1. alpha-BaZr(PO4)2: HSE06 hybrid DFT calculated minimum direct band gap 6.22 eV
2. Mg3N2 (space group Ia-3, no. 206): HSE06 hybrid DFT calculated minimum direct band gap 2.75 eV [experimental value: band gap 2.8 eV (anti-bixbyite)]
3. BaSr2(AsO4)2 (space group R-3m, no. 166): HSE06 hybrid DFT calculated minimum direct band gap 6.14 eV
4. Sr4V4O11 (space group Pm, no. 6): HSE06 hybrid DFT calculated minimum direct band gap 2.01 eV, D_calc 5.15 g/cm^3, formation energy with respect to competing phases 44 meV/atom
5. V3Si2O8 (space group Cmce, no. 64): HSE06 hybrid DFT calculated minimum direct band gap 1.77 eV
6. TlCuMnS2 (space group I-4m2, no. 119): HSE06 hybrid DFT calculated minimum direct band gap 2.14 eV
7. Ba3Y2O6 (space group I4/mmm, no. 139): HSE06 hybrid DFT calculated minimum direct band gap 3.99 eV
8. ScInTe3 (space group Cmc21): HSE06 hybrid DFT calculated minimum direct band gap 1.39 eV
9. Li2CaI4 (space group C2/m, no. 12): HSE06 hybrid DFT calculated minimum direct band gap 5.11 eV
10. MgGaAlTe4 (space group I-4, no. 82): HSE06 hybrid DFT calculated minimum direct band gap 2.49 eV
11. Ba3Hf2O7 (space group I4/mmm, no. 139): HSE06 hybrid DFT calculated minimum direct band gap 5.29 eV
12. Sr3CaS4 (space group Cmmm, no. 65): HSE06 hybrid DFT calculated minimum direct band gap 3.41 eV, calculated band-gap energy (incl. SOC) 3.37 eV
13. RuP3 (space group P-1, no. 2): HSE06 hybrid DFT calculated minimum direct band gap 2.09 eV, calculated band-gap energy (incl. SOC) 1.92 eV
14. AsTeSe2 (space group P1, no. 1): HSE06 hybrid DFT calculated minimum direct band gap 1.81 eV
15. Cd5SeS4 (space group R3m): HSE06+D3 calculated minimum direct band gap 1.77 eV, D_calc 5.08 g/cm^3, formation energy with respect to competing phases 6 meV/atom
16. K6MgTe4 (space group P63mc, no. 186): HSE06 hybrid DFT calculated minimum direct band gap 2.73 eV